Crystal; Space group; Case; Method; Remark; Result
Ag2ClBr; I-42d; -; GGA-PBEsol; -; volume 27.2 Å³/atom
titanite-type CaGe2O5; C2/c; Mg substituting for Ge (6-fold site), 1 in 8; GGA-PBEsol; -; calculated gap between filled and empty levels 0.144 eV
Hf3WC4; C2/m; -; PET-OMAD-S (machine-learned potential); -; "shear modulus (Hill average) 170.1 GPa; Young's modulus (Hill average) 418.8 GPa; Poisson's ratio (Hill average) 0.231; longitudinal speed of sound in a polycrystal 5.952 km/s; transverse speed of sound in a polycrystal 3.519 km/s; elastic Debye temperature 512.7 K"
Ru2CoAl2; I4/mmm; (001) surface, 7.0 Å film; HISS; -; "density of states within about 0.2 eV of the Fermi level 0.272 states/eV per atom; spin polarisation near the Fermi level -5.43 %; largest spin moment on one atom 2.416 μB"
LaYO3; P-6m2; -; B1WC; -; calculated band gap 3.12 eV
Hf2ZrSnO8; P-42m; -; HSE06; -; electron effective mass 1.15 m_e
TaS2; R-3m; F substituting for S (site 1 of 2), 1 in every 16 substituted; SevenNet-l3i5 (machine-learned potential); doubtful: it includes the strain energy of another functional's geometry; substitution energy -1.88 eV
Nb2NiPtSi4; P-4m2; -; r²SCAN; -; "density of states within about 0.4 eV of the Fermi level 0.512 states/eV per atom; energy of mixing from NbNiSi2 and NbPtSi2 in the P4/nmm structure -22.66 meV/atom"
TaNbW2Co12; P3m1; neutral Ta-on-Co antisite (next to 8 Co, 1 Nb and 3 W), 48-atom cell; r²SCAN; -; "density of states within about 0.4 eV of the Fermi level 0.648 states/eV per atom; spin polarisation near the Fermi level -14.63 %; net spin moment of the cell 17.39 μB; largest spin moment on one atom 0.899 μB"
YNbO4(0 1 0); P2/c; film thickness 5.4 Å; r²SCAN; -; surface energy 1.43 J/m2
La2PdAs; Cmcm; -; GGA-PBEsol; -; formation energy -1.10 eV/atom
Mg3PtAu2(1 1 0); P4/mmm; film thickness 4.5 Å; GGA-PBEsol; -; surface energy 1.09 J/m2
Sr3As2; P-3m1; -; GGA-PBEsol; -; "lattice constant a 5.213 Å; lattice constant c 6.740 Å"
GeSi5; Cc; -; LDA; -; "calculated widest gap near the Fermi level 0.453 eV; calculated gap between filled and empty levels 0.453 eV"
Fe5Sn(0 1 0); C2/m; film thickness 8.2 Å; PBEsol+DMFT; -; "largest lasting moment of a d shell in the paramagnet 2.552 μB; largest instantaneous moment of a d shell 2.763 μB"
CuInCr4S8; F-43m; As substituting for S (next to 3 Cr and 1 In), 1 in every 16 substituted; r²SCAN; -; calculated gap between filled and empty levels 0.000 eV